First-principles data

| crystal | case | theory | remark | result |
|---|---|---|---|---|
| hydroxylated hexagonal La2O3(0001) with a surface OH concentration of 10.0 × 10¹⁴ cm⁻² | Al atom (in C2H6AlO; bonded to O and C, and to 2 O of the surface) of the adsorbed product of the step O-AlEt2* + H2O → O-AlEt(OH)* + C2H6 (earlier: AlEt3 monomer binds at O-H and loses Et as C2H6), areal coverage of 0.83 per square nanometer | r2SCAN+rVV10 | one of several forms of this termination; the surface is metastable, as it has a lower form; the product may have lower forms | bonded Al–O distance 1.79 Å; bonded Al–C distance 1.98 Å; shortest Al–O bond length to the surface 1.75 Å; Al-O bond length to surface (max) 1.79 Å; height relative to the topmost heavy atom of the surface before adsorption 0.8 Å |
| bare Cu(111) | Al atom (bonded to O and 2 C, and to 2 Cu of the surface) of intact adsorbed AlMe2(OiPr), coverage 0.67 per nm² | r2SCAN+rVV10 | - | bonded Al–O distance 1.80 Å; bonded Al–C distance 1.97 Å; shortest Al–Cu bond length to the surface 2.65 Å; Al-Cu bond length to surface (max) 2.68 Å; height relative to the topmost heavy atom of the surface before adsorption 2.3 Å |